First-principles data

h-BN (P63/mmc) (under biaxial strain of -1% in the (0001) plane) was studied in LDA, where its elastic strain energy equals 6.627 meV/atom and its direction-averaged in-plane stress σip (positive for tension) equals -12.07 GPa.
Within PBEsol, ordered Mg0.5Zn0.5S (P-4m2) is found to have a minimum optical phonon frequency ω_min at the Γ point (imaginary modes negative) of 97.55 1/cm, a ⟨ε∞⟩ of 5.021, a static refractive index n(0) averaged over directions of 2.241 and a birefringence Δn (ne − no) of -0.034.